Simulation summary

With r²SCAN+rVV10, we obtain for polar orthorhombic (Pca21) HfO2 with Al on 6.25% of the cation sites and H on 3.12% of the anion sites (stress-free, one quasi-random Hf30Al2O62H2 cell, uniform polarization reversal with the polar and spacer layers swapping roles) (remark: not checked against measurements) a relative energy of the reversed state (initial state = 0, dopants not redistributed) of 37.9 meV per formula unit and a Psp (half the switching charge along c) of 47.7 μC/cm².